| Crystal | Space group | Method | Energy of mixing from Al2NP and Al2NAs in the P3m1 structure [meV/atom] |
|---|---|---|---|
| Al₆N₃AsP₂ | P31m, trigonal | DFT (LDA) | 1.108 |